Computed values

CuInSn2Se5 (copper indium tin selenide) (Cmc2_1, No. 36), 119Sn Mössbauer spectrum / r2SCAN+rVV10 / site-averaged isomer shift δ_IS (CaSnO3 or SnO2 reference): 2.80 mm/s
C19H11F3FeO4 (P-1, No. 2) / r2SCAN+rVV10 / zz component of the Fe electric-field-gradient tensor in its principal axis system: 10.4 ×10²¹ V/m² / asymmetry parameter η of the Fe EFG tensor: 0.77